Relaxed structures from a DFT study of the reaction B-O-H* + Sn(NMe2)4 → B-O-Sn(NMe2)3* + HNMe2 (next cycle's ligand exchange; following O-H* + BCl3 → O-BCl2* + HCl and then O-BCl2* + H2O → O-BCl(OH)* + HCl and then O-BCl(OH)* + H2O → O-B(OH)2* + HCl; the grafted B is bonded to one O of the surface) on α-cristobalite SiO2(101) with 4.9 single silanols per nm²

They can include metastable forms, forms that only their symmetry keeps from distorting, and reference structures, such as a clean host or a free molecule. Many lattices were held, and may come from another functional. Learned potentials proposed many of the starting structures, and made any amorphous part.

A slab (1 B, 8 C, 41 H, 4 N, 66 O, 32 Si and 1 Sn atoms), relaxed in r2SCAN+rVV10 with the first 40 atoms held:
153
Lattice="12.8567 0 0 -2.0524 12.6918 0 0 0 27.5" pbc="T T F"
H 7.08 2.814 6
H 3.353 5.987 6
H -0.375 9.16 6
H 8.755 12.333 6
H 1.73 0.184 6.474
H 10.859 3.357 6.474
H 7.132 6.53 6.474
H 3.405 9.703 6.474
O 5.86 1.102 7.332
O 2.133 4.275 7.332
O 11.262 7.448 7.332
O 7.535 10.621 7.332
Si 6.589 2.542 7.355
Si 2.862 5.715 7.355
Si -0.866 8.888 7.355
Si 8.264 12.061 7.355
Si 2.254 0.294 7.843
O 9.266 0.518 7.774
Si 11.383 3.467 7.843
O 5.539 3.691 7.774
Si 7.656 6.64 7.843
O 1.812 6.864 7.774
Si 3.929 9.813 7.843
O 10.942 10.037 7.774
O 0 2.816 7.898
O 9.129 5.989 7.898
O 5.402 9.162 7.898
O 1.675 12.335 7.898
Si 5.232 0.017 8.345
O 2.383 1.84 8.29
Si 1.505 3.19 8.345
O 11.512 5.013 8.29
Si 10.634 6.363 8.345
O 7.785 8.186 8.29
Si 6.907 9.536 8.345
O 4.058 11.358 8.29
O 7.806 2.577 8.414
O 4.078 5.75 8.414
O 0.351 8.923 8.414
O 9.48 12.096 8.414
Si 10.771 11.237 8.843
Si 9.111 1.721 8.851
O 10.41 2.68 8.864
Si 5.378 4.892 8.857
O 6.681 5.848 8.867
Si 1.647 8.066 8.852
O 2.956 9.014 8.87
O -0.773 12.183 8.871
O 5.276 0.633 9.839
O 1.55 3.826 9.825
O 10.688 7.009 9.82
O 6.915 10.146 9.845
O 10.47 10.654 10.317
O 8.963 1.15 10.353
O 5.19 4.323 10.36
O 1.415 7.505 10.352
O 0.185 2.07 11.22
O 9.237 5.299 11.177
O 1.841 11.585 11.214
Si 4.649 0.329 11.296
Si 0.922 3.512 11.272
Si 10.022 6.712 11.251
O 5.532 8.473 11.324
Si 6.315 9.896 11.323
O -0.137 4.679 11.637
O 8.993 7.896 11.615
O 3.607 1.51 11.666
O 5.315 11.094 11.725
O -0.317 10.123 11.804
Si 11.071 10.788 11.807
Si 9.467 1.363 11.879
Si 5.682 4.49 11.897
Si 1.918 7.644 11.881
O 3.396 7.025 12.034
O 10.937 0.743 12.13
O 7.172 3.902 12.1
O 9.581 2.93 12.265
Si 8.715 4.288 12.338
O 5.767 6.047 12.329
Si 1.159 10.572 12.281
O -1.623 12.332 12.252
O 5.801 0.337 12.429
Si 12.501 1.048 12.365
O 2.086 3.54 12.391
O 11.179 6.696 12.384
Si 4.918 7.42 12.394
O 2.021 9.19 12.368
O 7.506 9.89 12.421
O 8.413 0.61 12.827
Si 3.391 2.661 12.79
O 4.674 3.652 12.843
Si -0.369 5.823 12.756
O 0.904 6.82 12.841
Si 8.816 9.012 12.776
O 10.104 9.995 12.835
Si 5.124 12.264 12.843
O 1.078 11.284 13.706
O -0.086 1.719 13.83
O 8.922 5.025 13.785
O 4.92 8.068 13.887
H 0.847 1.735 14.103
H 9.826 4.979 14.134
O 3.02 2.012 14.227
O -0.72 5.128 14.19
H 8.676 7.326 14.218
O 8.577 8.287 14.21
H 5.756 8.401 14.233
H -0.386 4.233 14.329
H 2.822 9.582 14.405
O 5.049 11.712 14.352
H 3.542 1.248 14.577
H 4.317 11.093 14.595
B 1.769 11.247 14.949
O 2.894 10.33 15.013
H -0.088 9.154 15.113
H -1.083 11.323 15.127
O 2.204 12.586 15.401
H 3.172 12.632 15.437
H -0.289 12.683 15.945
C -0.527 11.622 16.02
C 0.384 9.393 16.074
N 0.722 10.829 16.102
H 1.286 8.792 16.187
H 3.033 1.543 16.805
H -0.316 9.147 16.875
H 4.28 9.588 16.933
H -1.146 11.459 16.906
H 5.692 10.644 17.005
C 4.762 10.371 17.522
N 3.911 11.546 17.609
Sn 1.893 11.427 17.844
H 7.52 0.218 17.906
C 3.08 1.681 17.883
H 3.969 2.298 18.101
H 2.2 2.264 18.191
H 5.93 0.798 18.422
C 4.527 12.61 18.388
H 5.039 9.962 18.509
N 3.095 0.413 18.59
H 1.524 7.966 18.748
H 3.051 8.833 19.013
H -0.63 9.222 19.121
N 1.343 10.04 19.229
C 2.012 8.76 19.34
H 4.763 12.317 19.425
H -0.529 10.952 19.523
C -0.039 9.984 19.659
C 3.226 0.608 20.026
H 4.11 1.214 20.292
H 2.342 1.135 20.413
H 2.017 8.423 20.387
H 1.252 12.341 20.545
H -0.094 9.731 20.73

A slab (1 B, 8 C, 41 H, 4 N, 66 O, 32 Si and 1 Sn atoms), relaxed in r2SCAN+rVV10 with the first 40 atoms held:
153
Lattice="12.8567 0 0 -2.0524 12.6918 0 0 0 27.5" pbc="T T F"
H 7.08 2.814 6
H 3.353 5.987 6
H -0.375 9.16 6
H 8.755 12.333 6
H 1.73 0.184 6.474
H 10.859 3.357 6.474
H 7.132 6.53 6.474
H 3.405 9.703 6.474
O 5.86 1.102 7.332
O 2.133 4.275 7.332
O 11.262 7.448 7.332
O 7.535 10.621 7.332
Si 6.589 2.542 7.355
Si 2.862 5.715 7.355
Si -0.866 8.888 7.355
Si 8.264 12.061 7.355
Si 2.254 0.294 7.843
O 9.266 0.518 7.774
Si 11.383 3.467 7.843
O 5.539 3.691 7.774
Si 7.656 6.64 7.843
O 1.812 6.864 7.774
Si 3.929 9.813 7.843
O 10.942 10.037 7.774
O 0 2.816 7.898
O 9.129 5.989 7.898
O 5.402 9.162 7.898
O 1.675 12.335 7.898
Si 5.232 0.017 8.345
O 2.383 1.84 8.29
Si 1.505 3.19 8.345
O 11.512 5.013 8.29
Si 10.634 6.363 8.345
O 7.785 8.186 8.29
Si 6.907 9.536 8.345
O 4.058 11.358 8.29
O 7.806 2.577 8.414
O 4.078 5.75 8.414
O 0.351 8.923 8.414
O 9.48 12.096 8.414
Si 9.112 1.722 8.848
Si 10.772 11.237 8.846
O 10.409 2.682 8.865
Si 5.378 4.892 8.858
O 6.681 5.848 8.866
Si 1.647 8.066 8.854
O 2.955 9.016 8.87
O -0.772 12.183 8.87
O 1.555 3.857 9.81
O 10.684 7.013 9.819
O 6.929 10.15 9.84
O 5.247 0.599 9.851
O 10.47 10.666 10.323
O 8.969 1.154 10.353
O 5.201 4.322 10.364
O 1.423 7.499 10.352
O 0.23 2.087 11.199
O 9.201 5.346 11.191
Si 4.67 0.371 11.344
Si 0.928 3.547 11.255
Si 10.015 6.745 11.253
O 5.511 8.527 11.342
Si 6.318 9.934 11.315
O 1.86 11.636 11.431
O -0.161 4.687 11.615
O 9.004 7.943 11.616
O 3.647 1.581 11.667
O 5.345 11.169 11.67
O -0.31 10.134 11.791
Si 11.083 10.807 11.811
Si 9.507 1.399 11.862
Si 5.688 4.52 11.9
Si 1.919 7.644 11.884
O 3.402 7.028 12.039
O 10.977 0.786 12.11
O 7.171 3.914 12.132
O 9.604 2.97 12.225
O -1.595 12.355 12.241
Si 12.543 1.075 12.349
Si 8.715 4.311 12.342
O 5.791 6.085 12.295
O 5.887 0.448 12.408
O 2.095 3.612 12.367
O 11.169 6.707 12.387
Si 4.918 7.444 12.394
O 2.017 9.182 12.375
O 7.504 9.934 12.417
Si 1.132 10.549 12.392
Si -0.379 5.826 12.744
O 8.477 0.656 12.849
Si 3.386 2.724 12.789
O 0.904 6.806 12.833
Si 8.815 9.059 12.776
O 10.103 10.037 12.845
Si 5.178 12.321 12.804
O 4.67 3.718 12.868
O -0.046 1.764 13.807
O 8.939 4.999 13.811
O 4.932 8.062 13.901
O 0.914 11.082 13.883
H 0.891 1.779 14.077
H 9.862 5 14.113
O 2.991 2.057 14.206
O -0.738 5.114 14.17
H 8.694 7.382 14.238
O 8.542 8.335 14.207
H 5.766 8.42 14.226
H -0.396 4.219 14.296
O 5.127 11.708 14.296
H 3.508 1.243 14.517
H 4.306 11.166 14.519
H 2.904 9.59 14.599
H 5.806 1.896 14.702
O 3.008 10.474 14.97
B 1.801 11.338 14.967
O 4.323 0.025 15.074
H 7.324 2.67 15.218
C 6.405 2.183 15.563
H 7.128 0.292 15.694
H -0.952 11.137 15.867
H 1.846 0.045 15.969
H 5.841 2.888 16.179
H 0.399 9.154 16.193
N 6.727 0.975 16.354
N 1.096 11.135 16.401
C -0.24 11.75 16.433
H 2.643 2.024 16.672
H 2.011 9.317 16.929
C 1.014 9.754 16.879
H 5.368 10.989 16.874
H 8.619 1.684 16.992
Sn 2.751 12.602 17.03
C 7.697 1.277 17.42
H 4.446 9.575 17.384
H 3.563 3.291 17.484
H -0.594 11.854 17.464
C 3.051 2.326 17.638
C 4.859 10.537 17.729
H 0.555 9.715 17.871
H 7.916 0.374 17.989
H 7.267 2.019 18.095
N 3.939 1.317 18.181
H 2.209 2.508 18.324
N 3.851 11.426 18.28
H 5.617 10.317 18.496
H 2.738 9.822 19.162
H 5.128 2.702 19.275
C 4.59 1.746 19.402
C 3.144 10.819 19.395
H 5.311 0.999 19.746
H 2.313 11.452 19.721
H 3.851 1.898 20.203
H 3.827 10.701 20.249

A slab (1 B, 8 C, 41 H, 4 N, 66 O, 32 Si and 1 Sn atoms), relaxed in r2SCAN+rVV10 with the first 40 atoms held:
153
Lattice="12.8567 0 0 -2.0524 12.6918 0 0 0 27.5" pbc="T T F"
H 7.08 2.814 6
H 3.353 5.987 6
H -0.375 9.16 6
H 8.755 12.333 6
H 1.73 0.184 6.474
H 10.859 3.357 6.474
H 7.132 6.53 6.474
H 3.405 9.703 6.474
O 5.86 1.102 7.332
O 2.133 4.275 7.332
O 11.262 7.448 7.332
O 7.535 10.621 7.332
Si 6.589 2.542 7.355
Si 2.862 5.715 7.355
Si -0.866 8.888 7.355
Si 8.264 12.061 7.355
Si 2.254 0.294 7.843
O 9.266 0.518 7.774
Si 11.383 3.467 7.843
O 5.539 3.691 7.774
Si 7.656 6.64 7.843
O 1.812 6.864 7.774
Si 3.929 9.813 7.843
O 10.942 10.037 7.774
O 0 2.816 7.898
O 9.129 5.989 7.898
O 5.402 9.162 7.898
O 1.675 12.335 7.898
Si 5.232 0.017 8.345
O 2.383 1.84 8.29
Si 1.505 3.19 8.345
O 11.512 5.013 8.29
Si 10.634 6.363 8.345
O 7.785 8.186 8.29
Si 6.907 9.536 8.345
O 4.058 11.358 8.29
O 7.806 2.577 8.414
O 4.078 5.75 8.414
O 0.351 8.923 8.414
O 9.48 12.096 8.414
Si 10.775 11.239 8.843
Si 9.108 1.72 8.855
O 10.409 2.677 8.865
Si 5.378 4.892 8.856
O 6.681 5.847 8.866
Si 1.648 8.064 8.852
O 2.955 9.016 8.868
O -0.774 12.188 8.87
O 5.262 0.664 9.821
O 1.548 3.813 9.836
O 10.682 7.006 9.822
O 6.916 10.157 9.839
O 1.433 7.478 10.344
O 10.504 10.654 10.321
O 8.949 1.151 10.359
O 5.185 4.327 10.359
O 0.139 2.105 11.244
O 9.24 5.295 11.19
O 1.793 11.646 11.196
Si 4.615 0.379 11.27
Si 0.908 3.531 11.286
Si 10.012 6.717 11.253
O 5.497 8.492 11.29
Si 6.287 9.91 11.305
O 3.581 1.568 11.631
O -0.123 4.726 11.639
O 8.975 7.9 11.605
O 5.295 11.117 11.692
Si 11.07 10.809 11.823
Si 9.434 1.351 11.894
Si 5.673 4.513 11.893
Si 1.926 7.676 11.872
O -0.313 10.164 11.903
O 10.908 0.74 12.147
O 7.158 3.916 12.106
O 3.391 7.036 12.079
O 9.546 2.917 12.287
Si 8.702 4.289 12.349
O 5.769 6.073 12.31
O 2.057 9.236 12.264
Si 1.196 10.607 12.293
O -1.644 12.358 12.261
O 5.785 0.418 12.38
Si 12.466 1.066 12.379
O 2.054 3.539 12.43
O 11.164 6.721 12.39
Si 4.919 7.445 12.387
O 7.468 9.889 12.415
O 8.386 0.579 12.842
Si 3.386 2.684 12.79
O 4.653 3.691 12.843
Si -0.366 5.871 12.756
O 0.887 6.891 12.841
Si 8.788 9.021 12.76
O 10.068 10.015 12.82
Si 5.056 12.273 12.809
O 1.259 11.328 13.715
O 8.906 5.029 13.796
O -0.126 1.727 13.85
O 4.994 8.117 13.872
H 0.804 1.742 14.124
H 9.807 4.987 14.149
O 3.064 1.997 14.227
O -0.702 5.181 14.197
H 8.647 7.34 14.215
O 8.545 8.301 14.198
H 5.857 8.439 14.161
H -0.338 4.3 14.35
O 4.806 11.62 14.262
H 3.617 1.271 14.565
H -1.045 10.424 14.626
H 3.279 9.686 14.72
H 3.999 11.953 14.729
H 0.021 9.029 14.902
B 1.728 11.08 15.032
O 2.463 9.807 15.226
H 2.437 6.949 15.288
C -0.492 9.865 15.384
O 2.469 12.244 15.491
H -0.531 12.549 15.687
N 0.498 10.751 16.039
H 3.809 7.688 16.128
H -1.212 9.474 16.108
C 2.932 7.055 16.266
H 2.777 12.046 16.409
C -0.171 11.963 16.541
H 3.285 6.06 16.571
H 0.332 6.488 16.647
H 4.613 10.023 16.608
H 0.529 12.572 17.112
H -1.024 11.707 17.171
N 2.057 7.58 17.299
Sn 1.69 9.568 17.453
H 5.207 11.388 17.548
C 0.926 6.7 17.551
C 4.562 10.501 17.588
H 1.29 5.737 17.937
N 3.192 10.903 17.899
H -1.394 9.951 18.182
H 0.265 7.13 18.308
H 4.984 9.814 18.338
C -0.954 9.55 19.097
N 0.484 9.715 19.113
H 3.669 12.559 19.095
H -1.277 8.497 19.185
C 3.129 11.606 19.176
H 2.092 11.813 19.448
H -1.406 10.093 19.941
H 3.592 11.039 19.999
C 1.057 9.133 20.314
H 2.147 9.225 20.315
H 0.816 8.062 20.435
H 0.68 9.655 21.207

A slab (1 B, 8 C, 41 H, 4 N, 66 O, 32 Si and 1 Sn atoms), relaxed in r2SCAN+rVV10 with the first 40 atoms held:
153
Lattice="12.8567 0 0 -2.0524 12.6918 0 0 0 27.5" pbc="T T F"
H 7.08 2.814 6
H 3.353 5.987 6
H -0.375 9.16 6
H 8.755 12.333 6
H 1.73 0.184 6.474
H 10.859 3.357 6.474
H 7.132 6.53 6.474
H 3.405 9.703 6.474
O 5.86 1.102 7.332
O 2.133 4.275 7.332
O 11.262 7.448 7.332
O 7.535 10.621 7.332
Si 6.589 2.542 7.355
Si 2.862 5.715 7.355
Si -0.866 8.888 7.355
Si 8.264 12.061 7.355
Si 2.254 0.294 7.843
O 9.266 0.518 7.774
Si 11.383 3.467 7.843
O 5.539 3.691 7.774
Si 7.656 6.64 7.843
O 1.812 6.864 7.774
Si 3.929 9.813 7.843
O 10.942 10.037 7.774
O 0 2.816 7.898
O 9.129 5.989 7.898
O 5.402 9.162 7.898
O 1.675 12.335 7.898
Si 5.232 0.017 8.345
O 2.383 1.84 8.29
Si 1.505 3.19 8.345
O 11.512 5.013 8.29
Si 10.634 6.363 8.345
O 7.785 8.186 8.29
Si 6.907 9.536 8.345
O 4.058 11.358 8.29
O 7.806 2.577 8.414
O 4.078 5.75 8.414
O 0.351 8.923 8.414
O 9.48 12.096 8.414
Si 10.773 11.238 8.844
Si 9.11 1.721 8.852
O 10.409 2.68 8.863
Si 5.377 4.89 8.857
O 6.68 5.847 8.866
Si 1.648 8.067 8.851
O 2.957 9.014 8.869
O -0.773 12.184 8.87
O 5.271 0.644 9.834
O 1.547 3.825 9.826
O 10.689 7.005 9.822
O 6.913 10.15 9.842
O 10.49 10.651 10.32
O 8.961 1.149 10.354
O 5.181 4.315 10.355
O 1.424 7.511 10.354
O 0.179 2.071 11.221
O 9.242 5.287 11.175
O 1.843 11.573 11.175
Si 4.639 0.323 11.285
Si 0.924 3.509 11.276
Si 10.023 6.703 11.252
O 5.541 8.452 11.302
Si 6.31 9.883 11.315
O -0.13 4.68 11.645
O 8.99 7.886 11.614
O 3.589 1.489 11.673
O 5.298 11.07 11.721
O -0.307 10.137 11.848
Si 11.075 10.79 11.816
Si 9.462 1.354 11.883
Si 5.676 4.469 11.892
Si 1.924 7.652 11.884
O 3.4 7.031 12.048
O 10.933 0.739 12.133
O 7.171 3.888 12.079
O 9.573 2.919 12.276
Si 8.709 4.279 12.334
O 5.761 6.026 12.327
Si 1.184 10.587 12.283
O -1.629 12.335 12.262
O 5.796 0.332 12.413
Si 12.496 1.052 12.37
O 2.09 3.531 12.391
O 11.178 6.691 12.387
Si 4.93 7.408 12.385
O 2.031 9.196 12.377
O 7.502 9.886 12.41
O 8.407 0.587 12.822
Si 3.385 2.639 12.802
O 4.677 3.62 12.838
Si -0.365 5.826 12.761
O 0.901 6.834 12.839
Si 8.809 9.006 12.77
O 10.098 9.988 12.83
Si 5.111 12.249 12.828
O 1.188 11.344 13.684
O -0.092 1.73 13.831
O 8.9 5.023 13.78
O 4.968 8.077 13.871
H 0.839 1.746 14.112
O 2.998 2.007 14.239
H 9.788 4.956 14.16
O -0.7 5.144 14.204
H 8.669 7.326 14.225
O 8.549 8.285 14.204
H 5.827 8.353 14.213
O 5.014 11.706 14.341
H -0.36 4.253 14.351
H 2.821 9.555 14.474
H 3.491 1.248 14.636
H 4.311 11.061 14.589
H -0.9 10.201 14.68
H 0.392 8.995 14.831
B 1.766 11.271 14.99
O 2.879 10.289 15.103
H 2.44 7.385 15.185
H 3.153 12.677 15.271
C -0.217 9.715 15.381
O 2.214 12.561 15.466
H -0.733 12.305 15.743
N 0.644 10.735 16.026
H 0.94 7.181 16.127
H -0.814 9.176 16.12
C 2.029 7.112 16.173
H 2.282 6.054 16.331
H 4.567 7.971 16.498
C -0.206 11.816 16.571
H 4.912 10.344 17.05
H 4.627 12.086 16.97
H 0.417 12.55 17.08
N 2.564 7.897 17.272
H -0.939 11.413 17.272
C 4.002 7.705 17.406
H 4.2 6.645 17.615
Sn 1.931 9.816 17.562
C 4.632 11.216 17.643
H -1.219 9.403 18.114
H 4.39 8.289 18.246
H 4.893 0.391 18.329
N 3.362 11.015 18.316
H 5.421 11.384 18.391
H -0.482 7.941 18.816
C -0.637 9.026 18.958
C 2.922 12.217 19.006
N 0.595 9.78 19.13
H 1.949 12.057 19.479
H 3.644 12.477 19.794
H -1.262 9.145 19.854
H 1.463 8.278 20.401
C 1.254 9.361 20.365
H 2.198 9.893 20.5
H 0.606 9.599 21.221

A slab (1 B, 8 C, 41 H, 4 N, 66 O, 32 Si and 1 Sn atoms), relaxed in r2SCAN+rVV10 with the first 40 atoms held:
153
Lattice="12.8567 0 0 -2.0524 12.6918 0 0 0 27.5" pbc="T T F"
H 7.08 2.814 6
H 3.353 5.987 6
H -0.375 9.16 6
H 8.755 12.333 6
H 1.73 0.184 6.474
H 10.859 3.357 6.474
H 7.132 6.53 6.474
H 3.405 9.703 6.474
O 5.86 1.102 7.332
O 2.133 4.275 7.332
O 11.262 7.448 7.332
O 7.535 10.621 7.332
Si 6.589 2.542 7.355
Si 2.862 5.715 7.355
Si -0.866 8.888 7.355
Si 8.264 12.061 7.355
Si 2.254 0.294 7.843
O 9.266 0.518 7.774
Si 11.383 3.467 7.843
O 5.539 3.691 7.774
Si 7.656 6.64 7.843
O 1.812 6.864 7.774
Si 3.929 9.813 7.843
O 10.942 10.037 7.774
O 0 2.816 7.898
O 9.129 5.989 7.898
O 5.402 9.162 7.898
O 1.675 12.335 7.898
Si 5.232 0.017 8.345
O 2.383 1.84 8.29
Si 1.505 3.19 8.345
O 11.512 5.013 8.29
Si 10.634 6.363 8.345
O 7.785 8.186 8.29
Si 6.907 9.536 8.345
O 4.058 11.358 8.29
O 7.806 2.577 8.414
O 4.078 5.75 8.414
O 0.351 8.923 8.414
O 9.48 12.096 8.414
Si 10.773 11.238 8.844
Si 9.11 1.721 8.852
O 10.409 2.68 8.864
Si 5.377 4.89 8.857
O 6.68 5.847 8.866
Si 1.648 8.067 8.851
O 2.957 9.014 8.869
O -0.773 12.184 8.87
O 5.27 0.643 9.834
O 1.546 3.826 9.826
O 10.69 7.004 9.822
O 6.913 10.155 9.84
O 10.488 10.652 10.321
O 8.962 1.148 10.354
O 5.181 4.312 10.354
O 1.423 7.511 10.354
O 0.182 2.069 11.221
O 9.246 5.284 11.177
O 1.842 11.574 11.181
Si 4.639 0.324 11.286
Si 0.923 3.51 11.274
Si 10.025 6.701 11.254
O 5.544 8.452 11.293
Si 6.31 9.884 11.313
O -0.133 4.677 11.646
O 8.991 7.883 11.615
O 3.592 1.494 11.672
O 5.296 11.068 11.724
O -0.307 10.132 11.846
Si 11.076 10.787 11.817
Si 9.463 1.351 11.883
Si 5.678 4.469 11.889
Si 1.926 7.652 11.883
O 3.403 7.031 12.041
O 10.935 0.739 12.134
O 7.172 3.885 12.079
O 9.573 2.916 12.279
Si 8.71 4.276 12.335
O 5.767 6.027 12.318
Si 1.182 10.584 12.286
O -1.629 12.331 12.265
O 5.798 0.335 12.413
Si 12.498 1.05 12.37
O 2.09 3.535 12.389
O 11.18 6.69 12.388
Si 4.934 7.408 12.377
O 2.032 9.195 12.378
O 7.504 9.887 12.406
O 8.41 0.582 12.823
Si 3.385 2.645 12.8
O 4.677 3.627 12.839
Si -0.362 5.826 12.761
O 0.906 6.83 12.838
Si 8.808 9.005 12.768
O 10.099 9.984 12.831
Si 5.11 12.248 12.83
O 1.172 11.336 13.688
O -0.086 1.73 13.83
O 8.899 5.02 13.781
O 4.976 8.075 13.862
H 0.849 1.759 14.099
O 2.997 2.011 14.235
H 9.788 4.956 14.159
O -0.693 5.143 14.205
H 8.665 7.327 14.226
H 5.838 8.339 14.207
O 8.539 8.285 14.202
H -0.359 4.249 14.345
O 5.004 11.709 14.345
H 2.795 9.569 14.523
H 3.502 1.255 14.631
H 4.293 11.068 14.584
H -0.929 10.204 14.75
H 0.356 9.007 15.002
B 1.762 11.301 14.993
O 2.863 10.319 15.129
H 5.222 0.011 15.227
H 2.225 7.463 15.287
O 2.228 12.604 15.423
C -0.244 9.78 15.488
H -0.671 12.43 15.575
N 0.628 10.843 16.039
C 1.964 7.186 16.324
H 4.414 8.338 16.308
H -0.836 9.324 16.289
H 0.874 7.162 16.409
H 2.33 6.161 16.471
C -0.226 11.97 16.465
H 2.423 0.026 16.987
H 4.534 11.05 16.986
H -1.032 11.613 17.108
N 2.553 8.048 17.334
C 4.01 8.016 17.279
H 4.347 6.985 17.451
H 4.027 12.67 17.494
Sn 1.78 9.889 17.682
C 4.256 11.655 17.85
H 4.431 8.646 18.066
H 5.132 11.723 18.51
N 3.156 11.051 18.58
H -1.103 7.973 18.766
H 0.598 7.461 18.927
N 0.323 9.536 19.041
H -1.594 10.472 19.076
C -0.145 8.184 19.271
H -0.213 11.546 19.376
H 4.459 0.15 19.484
C -0.594 10.535 19.54
C 2.762 11.83 19.739
H -0.302 8.015 20.347
H 1.983 11.313 20.303
H 3.629 11.949 20.405
H -0.74 10.411 20.624

A slab (1 B, 8 C, 41 H, 4 N, 66 O, 32 Si and 1 Sn atoms), relaxed in r2SCAN+rVV10 with the first 40 atoms held:
153
Lattice="12.8567 0 0 -2.0524 12.6918 0 0 0 27.5" pbc="T T F"
H 7.08 2.814 6
H 3.353 5.987 6
H -0.375 9.16 6
H 8.755 12.333 6
H 1.73 0.184 6.474
H 10.859 3.357 6.474
H 7.132 6.53 6.474
H 3.405 9.703 6.474
O 5.86 1.102 7.332
O 2.133 4.275 7.332
O 11.262 7.448 7.332
O 7.535 10.621 7.332
Si 6.589 2.542 7.355
Si 2.862 5.715 7.355
Si -0.866 8.888 7.355
Si 8.264 12.061 7.355
Si 2.254 0.294 7.843
O 9.266 0.518 7.774
Si 11.383 3.467 7.843
O 5.539 3.691 7.774
Si 7.656 6.64 7.843
O 1.812 6.864 7.774
Si 3.929 9.813 7.843
O 10.942 10.037 7.774
O 0 2.816 7.898
O 9.129 5.989 7.898
O 5.402 9.162 7.898
O 1.675 12.335 7.898
Si 5.232 0.017 8.345
O 2.383 1.84 8.29
Si 1.505 3.19 8.345
O 11.512 5.013 8.29
Si 10.634 6.363 8.345
O 7.785 8.186 8.29
Si 6.907 9.536 8.345
O 4.058 11.358 8.29
O 7.806 2.577 8.414
O 4.078 5.75 8.414
O 0.351 8.923 8.414
O 9.48 12.096 8.414
Si 10.771 11.238 8.841
Si 9.11 1.72 8.854
O 10.409 2.679 8.864
Si 5.377 4.89 8.857
O 6.681 5.846 8.867
Si 1.648 8.067 8.852
O 2.957 9.015 8.87
O -0.773 12.182 8.871
O 5.269 0.643 9.835
O 1.545 3.828 9.824
O 10.69 7.003 9.823
O 6.93 10.151 9.84
O 10.464 10.65 10.311
O 8.962 1.148 10.357
O 5.181 4.317 10.357
O 1.428 7.515 10.359
O 0.18 2.076 11.225
O 9.256 5.278 11.184
O 1.834 11.58 11.176
Si 4.642 0.326 11.291
Si 0.925 3.514 11.275
Si 10.027 6.7 11.255
O 5.541 8.459 11.287
Si 6.313 9.888 11.307
O -0.129 4.686 11.645
O 8.99 7.878 11.618
O 3.598 1.496 11.684
O 5.308 11.082 11.694
O -0.322 10.121 11.798
Si 11.065 10.787 11.799
Si 9.458 1.343 11.888
Si 5.675 4.478 11.893
Si 1.926 7.661 11.889
O 10.936 0.738 12.137
O 7.17 3.897 12.085
O 3.402 7.045 12.061
O -1.628 12.329 12.246
O 9.564 2.907 12.289
Si 8.71 4.274 12.341
O 5.76 6.036 12.322
Si 1.156 10.586 12.26
O 5.797 0.319 12.419
Si 12.499 1.048 12.367
O 2.095 3.543 12.384
O 11.184 6.697 12.39
Si 4.937 7.423 12.381
O 2.017 9.207 12.383
O 7.496 9.873 12.416
O 8.413 0.565 12.83
Si 3.387 2.651 12.808
O 4.676 3.636 12.844
Si -0.359 5.832 12.761
O 0.908 6.837 12.848
Si 8.811 9.002 12.771
O 10.098 9.989 12.827
Si 5.108 12.233 12.832
O 1.086 11.345 13.659
O -0.077 1.71 13.833
O 8.904 5.018 13.787
O 4.993 8.096 13.863
H 0.86 1.738 14.098
H 9.8 4.969 14.15
H 5.825 8.496 14.143
O 2.983 2.034 14.243
O -0.693 5.147 14.205
H 8.642 7.322 14.22
O 8.579 8.287 14.212
H -0.35 4.255 14.345
O 5.029 11.625 14.319
H -0.736 9.631 14.5
H 2.746 9.596 14.552
H 4.196 11.206 14.618
H 3.461 1.271 14.661
B 1.595 11.277 14.976
H 0.649 8.691 15.102
O 2.74 10.338 15.173
H -1.126 11.84 15.241
C -0.142 9.39 15.385
H 2.863 7.372 15.506
O 1.95 12.571 15.467
N 0.439 10.634 15.951
H -0.796 8.906 16.116
C -0.659 11.587 16.2
H 2.525 12.48 16.259
H 4.052 8.329 16.403
C 3.255 7.595 16.513
H 0.763 6.739 16.605
H -0.264 12.503 16.64
H 4.696 10.5 16.762
H 3.701 6.666 16.893
H -1.415 11.144 16.851
N 2.229 8.052 17.432
C 1.165 7.068 17.577
Sn 1.739 10.004 17.575
H 5.189 11.968 17.596
C 4.555 11.077 17.676
N 3.158 11.492 17.808
H 1.553 6.175 18.089
H 0.338 7.465 18.17
H 4.911 10.483 18.533
H -0.509 11.785 18.824
H 5.684 0.463 18.985
C 2.962 12.286 19.019
H 1.937 12.659 19.074
N 0.491 9.961 19.192
C -0.282 11.101 19.643
H 1.539 8.314 19.991
H 3.178 11.738 19.951
H -1.241 10.767 20.068
C 0.895 9.133 20.317
H 0.234 11.678 20.429
H 0.011 8.696 20.805
H 1.439 9.708 21.087
